First-principles data

Crystal, Symmetry, Case, Functional, Result
SrZnB2O5, No. 5, -, "AMSET without the carriers' screening of phonons (r²SCAN's bands fitted to HSE06's, with spin-orbit coupling)", "fraction of electron scattering due to polar phonons in the pure crystal at 600 K 97 %; best-to-worst-axis S²σ ratio at 600 K from AMSET, at the electron concentration that maximizes the best-axis S²σ 1.4; peak n-type thermoelectric power factor S²σ at 600 K along the most favorable axis, from AMSET 1.7 μW/(cm K²); electron conductivity σ_n at 600 K (10¹⁹ electrons/cm³, AMSET) 10 S/cm; μ_n from AMSET at 600 K and 10¹⁹ electrons/cm³ 6 cm²/Vs"
strontium lanthanum telluride (SrLa2Te4), No. 122, -, "AMSET without the carriers' screening of phonons (r²SCAN's bands fitted to HSE06's, with spin-orbit coupling)", "fraction of electron scattering due to polar phonons in the pure crystal at 600 K 99 %; best-to-worst-axis S²σ ratio at 600 K from AMSET, at the electron concentration that maximizes the best-axis S²σ 1.5; peak n-type thermoelectric power factor S²σ at 600 K along the most favorable axis, from AMSET 15.8 μW/(cm K²); electron conductivity σ_n at 600 K (10¹⁹ electrons/cm³, AMSET) 21 S/cm; μ_n from AMSET at 600 K and 10¹⁹ electrons/cm³ 13 cm²/Vs"
copper aluminum telluride (CuAlTe2), No. 122, -, "AMSET without the carriers' screening of phonons (r²SCAN's bands fitted to HSE06's, with spin-orbit coupling)", "fraction of electron scattering due to polar phonons in the pure crystal at 600 K 90 %; best-to-worst-axis S²σ ratio at 600 K from AMSET, at the electron concentration that maximizes the best-axis S²σ 1.4; peak n-type thermoelectric power factor S²σ at 600 K along the most favorable axis, from AMSET 46.7 μW/(cm K²); electron conductivity σ_n at 600 K (10¹⁹ electrons/cm³, AMSET) 87 S/cm; μ_n from AMSET at 600 K and 10¹⁹ electrons/cm³ 54 cm²/Vs"
Cu2CdSiTe2Se2, No. 5, "temperature: 600, bands: hse06, carriers: electrons, doping: 19", "AMSET without the carriers' screening of phonons (r²SCAN's bands fitted to HSE06's, with spin-orbit coupling)", "fraction of electron scattering due to polar phonons in the pure crystal at 600 K 93 %; intrinsic electron–polar-phonon scattering rate at 600 K 32.8 per ps; electron conductivity σ_n at 600 K (10¹⁹ electrons/cm³, AMSET) 298 S/cm; AMSET thermopower at n = 10¹⁹ cm⁻³ and T = 600 K -169 μV K⁻¹"
BaSe2S, No. 113, -, "AMSET without the carriers' screening of phonons (r²SCAN's bands fitted to HSE06's, with spin-orbit coupling)", "fraction of electron scattering due to polar phonons in the pure crystal at 600 K 98 %; best-to-worst-axis S²σ ratio at 600 K from AMSET, at the electron concentration that maximizes the best-axis S²σ 1.6; peak n-type thermoelectric power factor S²σ at 600 K along the most favorable axis, from AMSET 4.8 μW/(cm K²); electron conductivity σ_n at 600 K (10¹⁹ electrons/cm³, AMSET) 15 S/cm; μ_n from AMSET at 600 K and 10¹⁹ electrons/cm³ 9 cm²/Vs"
Cu2S, P43212, -, "AMSET without the carriers' screening of phonons (r²SCAN's bands fitted to HSE06's, with spin-orbit coupling)", "fraction of electron scattering due to polar phonons in the pure crystal at 600 K 92 %; best-to-worst-axis S²σ ratio at 600 K from AMSET, at the electron concentration that maximizes the best-axis S²σ 1.0; peak n-type thermoelectric power factor S²σ at 600 K along the most favorable axis, from AMSET 12.1 μW/(cm K²); electron conductivity σ_n at 600 K (10¹⁹ electrons/cm³, AMSET) 244 S/cm; μ_n from AMSET at 600 K and 10¹⁹ electrons/cm³ 152 cm²/Vs"
sodium zirconium sulfide (Na2ZrS3), No. 12, -, "AMSET without the carriers' screening of phonons (r²SCAN's bands fitted to HSE06's, with spin-orbit coupling)", "fraction of electron scattering due to polar phonons in the pure crystal at 600 K 98 %; best-to-worst-axis S²σ ratio at 600 K from AMSET, at the electron concentration that maximizes the best-axis S²σ 1.2; peak n-type thermoelectric power factor S²σ at 600 K along the most favorable axis, from AMSET 4.7 μW/(cm K²); electron conductivity σ_n at 600 K (10¹⁹ electrons/cm³, AMSET) 7 S/cm; μ_n from AMSET at 600 K and 10¹⁹ electrons/cm³ 4 cm²/Vs"
chalcopyrite MgSiP2, -, -, "AMSET without the carriers' screening of phonons (r²SCAN's bands fitted to HSE06's, with spin-orbit coupling)", "fraction of electron scattering due to polar phonons in the pure crystal at 600 K 93 %; best-to-worst-axis S²σ ratio at 600 K from AMSET, at the electron concentration that maximizes the best-axis S²σ 1.2; peak n-type thermoelectric power factor S²σ at 600 K along the most favorable axis, from AMSET 11.6 μW/(cm K²); electron conductivity σ_n at 600 K (10¹⁹ electrons/cm³, AMSET) 108 S/cm; μ_n from AMSET at 600 K and 10¹⁹ electrons/cm³ 67 cm²/Vs"
chalcopyrite LiGaTe2, I-42d, -, "AMSET without the carriers' screening of phonons (r²SCAN's bands fitted to HSE06's, with spin-orbit coupling)", "fraction of electron scattering due to polar phonons in the pure crystal at 600 K 88 %; best-to-worst-axis S²σ ratio at 600 K from AMSET, at the electron concentration that maximizes the best-axis S²σ 1.8; peak n-type thermoelectric power factor S²σ at 600 K along the most favorable axis, from AMSET 16.5 μW/(cm K²); electron conductivity σ_n at 600 K (10¹⁹ electrons/cm³, AMSET) 15 S/cm; μ_n from AMSET at 600 K and 10¹⁹ electrons/cm³ 9 cm²/Vs"
Re2SeS3, No. 2, -, "AMSET without the carriers' screening of phonons (r²SCAN's bands fitted to HSE06's, with spin-orbit coupling)", "fraction of electron scattering due to polar phonons in the pure crystal at 600 K 60 %; best-to-worst-axis S²σ ratio at 600 K from AMSET, at the electron concentration that maximizes the best-axis S²σ 7.5; peak n-type thermoelectric power factor S²σ at 600 K along the most favorable axis, from AMSET 38.2 μW/(cm K²); electron conductivity σ_n at 600 K (10¹⁹ electrons/cm³, AMSET) 114 S/cm; μ_n from AMSET at 600 K and 10¹⁹ electrons/cm³ 71 cm²/Vs"
Na2Ga2GeS6, Fdd2, -, "AMSET without the carriers' screening of phonons (r²SCAN's bands fitted to HSE06's, with spin-orbit coupling)", "fraction of electron scattering due to polar phonons in the pure crystal at 600 K 90 %; best-to-worst-axis S²σ ratio at 600 K from AMSET, at the electron concentration that maximizes the best-axis S²σ 1.1; peak n-type thermoelectric power factor S²σ at 600 K along the most favorable axis, from AMSET 1.2 μW/(cm K²); electron conductivity σ_n at 600 K (10¹⁹ electrons/cm³, AMSET) 11 S/cm; μ_n from AMSET at 600 K and 10¹⁹ electrons/cm³ 7 cm²/Vs"
BeCdSi2As4, No. 82, -, "AMSET without the carriers' screening of phonons (r²SCAN's bands fitted to HSE06's, with spin-orbit coupling)", "fraction of electron scattering due to polar phonons in the pure crystal at 600 K 89 %; best-to-worst-axis S²σ ratio at 600 K from AMSET, at the electron concentration that maximizes the best-axis S²σ 1.2; peak n-type thermoelectric power factor S²σ at 600 K along the most favorable axis, from AMSET 68.8 μW/(cm K²); electron conductivity σ_n at 600 K (10¹⁹ electrons/cm³, AMSET) 152 S/cm; μ_n from AMSET at 600 K and 10¹⁹ electrons/cm³ 95 cm²/Vs"
MgGeP2, I-42d, -, "AMSET without the carriers' screening of phonons (r²SCAN's bands fitted to HSE06's, with spin-orbit coupling)", "fraction of electron scattering due to polar phonons in the pure crystal at 600 K 94 %; best-to-worst-axis S²σ ratio at 600 K from AMSET, at the electron concentration that maximizes the best-axis S²σ 1.4; peak n-type thermoelectric power factor S²σ at 600 K along the most favorable axis, from AMSET 36.6 μW/(cm K²); electron conductivity σ_n at 600 K (10¹⁹ electrons/cm³, AMSET) 101 S/cm; μ_n from AMSET at 600 K and 10¹⁹ electrons/cm³ 63 cm²/Vs"
BaSnS2, P21/c, -, "AMSET without the carriers' screening of phonons (r²SCAN's bands fitted to HSE06's, with spin-orbit coupling)", "fraction of electron scattering due to polar phonons in the pure crystal at 600 K 96 %; best-to-worst-axis S²σ ratio at 600 K from AMSET, at the electron concentration that maximizes the best-axis S²σ 6.1; peak n-type thermoelectric power factor S²σ at 600 K along the most favorable axis, from AMSET 10.8 μW/(cm K²); electron conductivity σ_n at 600 K (10¹⁹ electrons/cm³, AMSET) 12 S/cm; μ_n from AMSET at 600 K and 10¹⁹ electrons/cm³ 7 cm²/Vs"
In2Te2S, No. 44, -, "AMSET without the carriers' screening of phonons (r²SCAN's bands fitted to HSE06's, with spin-orbit coupling)", "fraction of electron scattering due to polar phonons in the pure crystal at 600 K 95 %; best-to-worst-axis S²σ ratio at 600 K from AMSET, at the electron concentration that maximizes the best-axis S²σ 3.7; peak n-type thermoelectric power factor S²σ at 600 K along the most favorable axis, from AMSET 28.4 μW/(cm K²); electron conductivity σ_n at 600 K (10¹⁹ electrons/cm³, AMSET) 116 S/cm; μ_n from AMSET at 600 K and 10¹⁹ electrons/cm³ 72 cm²/Vs"
Ag2MgGeS4, No. 111, -, "AMSET without the carriers' screening of phonons (r²SCAN's bands fitted to HSE06's, with spin-orbit coupling)", "fraction of electron scattering due to polar phonons in the pure crystal at 600 K 94 %; best-to-worst-axis S²σ ratio at 600 K from AMSET, at the electron concentration that maximizes the best-axis S²σ 1.0; peak n-type thermoelectric power factor S²σ at 600 K along the most favorable axis, from AMSET 5.8 μW/(cm K²); electron conductivity σ_n at 600 K (10¹⁹ electrons/cm³, AMSET) 61 S/cm; μ_n from AMSET at 600 K and 10¹⁹ electrons/cm³ 38 cm²/Vs"